DFT results

## Na2AsBr5 (C2)
DFT-HSE06 results
computed band gap: 2.46 eV

## Sr2Mg3ZnSn4 (P-4m2)
DFT-r2SCAN results
electrons per atom (filled shells, Zn 3d): 10
band centre from the Fermi level (filled shells, Zn 3d): -7.61 eV
electrons per atom (filled shells, Sn 5s): 1.7
band centre from the Fermi level (filled shells, Sn 5s): -7.49 eV
electrons per atom (filled shells, Sn 5p): 3.9
band centre from the Fermi level (filled shells, Sn 5p): -2.40 eV